DFT results

monoclinic Sr$_5$N$_2$Se$_2$ (C2/m, No. 12) / PET-MAD-S 1.6 (machine-learned potential) / mean atomic volume 26 A^3/atom
orthorhombic Ni$_5$CuV$_2$ (Cmmm, No. 65) / TM / near-Fermi-level density of states (DOS, window half-width ≈ 0.4 eV) 0.805 states/eV per atom